With PBEsol, we obtain for Ti2FeN (R-3m) a ΔE_f of -1.00 eV per atom.
Calculations on BaKP (F-43m) with SCAN yield a ΔE_f of -0.86 eV per atom.
With PBEsol, we obtain for InSeTl (C2/m) a ΔE_f of -0.30 eV per atom.
With MACE-MPA-0 (machine-learned potential), we obtain for Co2GeNi2Si (P4/mmm) a ΔE_f of -0.19 eV per atom.
Calculations on AsB4NP2 (P3m1) with HSE06 (remark: doubtful: it includes the strain energy of another functional's geometry) yield a ΔE_f of -0.15 eV per atom.
With HSE06+D3(BJ), we obtain for C17H10N5O8Te4 (P-1) (remark: doubtful: the cell isn't fully relaxed) a ΔE_f of 0.00 eV per atom.
Calculations on MgPd2Zr (P4/mmm) with TM yield a ΔE_f of -0.60 eV per atom.
Calculations on B4N2PSb (Cm) with HSE06 (remark: doubtful: it includes the strain energy of another functional's geometry) yield a ΔE_f of 0.04 eV per atom.
Calculations on Cu2HfZn (P4/mmm) with r²SCAN yield a ΔE_f of -0.09 eV per atom.
With BEEF-vdW, we obtain for Pd8Zn2Pb (C2/m) (remark: doubtful: it includes the strain energy of another functional's geometry) a ΔE_f of -0.31 eV per atom.
Calculations on Ag2BrI3Pt (Amm2) with LDA yield a ΔE_f of -0.32 eV per atom.
Calculations on SnGe4S3Te2 (I4mm) with r²SCAN yield a ΔE_f of -0.11 eV per atom.